LAK gives interstitial H in a TiN(001)/a-ZrO2/TiN(001) stack with an excess of 5.2 O per nm² (2.7 Å inside the electrode from interface 1, 8.6×10¹³ per cm²) (remark: one site in one model) a QTAIM atomic charge of H of 0.14 e.

GGA-PBEsol predicts that interstitial H in a stack of monoclinic HfO2(001) between TiN(111) electrodes (2.8 Å inside the electrode from interface 1, 6.3×10¹³ per cm²) (remark: one site in one model) has a QTAIM atomic charge of H of -0.35 e.